Calculated properties

## reaction MoO2(acac)2* → MoO(acac)2* + O* on Mo(321), acac: acetylacetonate
harmonic transition-state theory on rev-vdW-DF2 results
remark: this method missed its lab check on barriers; the barrier may be far too high, as the path may not begin at the reactant's lowest pose
log10 of the forward rate constant in s⁻¹ (200 °C): -2.9
log10 of the forward rate constant in s⁻¹ (300 °C): -0.1
log10 of the forward rate constant in s⁻¹ (400 °C): 1.8
log10 of the backward rate constant in s⁻¹ (300 °C, per site at unit coverages): -15.1
log10 of the reaction probability per collision from the gas (300 °C): 0.0

## reaction cyclo[C(CH(CH3)2)CHCHC(CH3)(O)CHCH]* → cymene* + O* on Ru(10-15), cymene: p-cymene
harmonic transition-state theory on rev-vdW-DF2 results
remark: this method missed its lab check on barriers
log10 of the forward rate constant in s⁻¹ (200 °C): 10.4
log10 of the forward rate constant in s⁻¹ (300 °C): 10.8
log10 of the forward rate constant in s⁻¹ (400 °C): 11.1
log10 of the backward rate constant in s⁻¹ (300 °C, per site at unit coverages): -1.4

## elementary step CCHC* + * → CHC* + C* on Ir(211)
harmonic transition-state theory on r2SCAN+rVV10//rev-vdW-DF2 results
remark: the same calculation in rev-vdW-DF2 missed its lab check on barriers
log10 of the forward rate constant in s⁻¹ (200 °C): -0.1
log10 of the forward rate constant in s⁻¹ (300 °C): 2.2
log10 of the forward rate constant in s⁻¹ (400 °C): 3.9
log10 of the backward rate constant in s⁻¹ (300 °C, per site at unit coverages): -3.0

## HCO* → CO* + H* on Rh(211)
harmonic transition-state theory on RPBE//rev-vdW-DF2 results
log10 of the forward rate constant in s⁻¹ (200 °C): 13.0
log10 of the forward rate constant in s⁻¹ (300 °C): 13.1
log10 of the forward rate constant in s⁻¹ (400 °C): 13.1
log10 of the backward rate constant in s⁻¹ (300 °C, per site at unit coverages): -0.7

## the reaction Al(N(CH3)2)(dmap)* → Al(dmap)* + N(CH3)2* on Al-terminated θ-CuAl2(001), dmap: 1-dimethylamino-2-propoxide
harmonic transition-state theory on rev-vdW-DF2 results
remark: this method missed its lab check on barriers; the saddle has no imaginary mode on a rigid slab
log10 of the forward rate constant in s⁻¹ (200 °C): 6.2
log10 of the forward rate constant in s⁻¹ (300 °C): 7.6
log10 of the forward rate constant in s⁻¹ (400 °C): 8.5
log10 of the backward rate constant in s⁻¹ (300 °C, per site at unit coverages): 8.3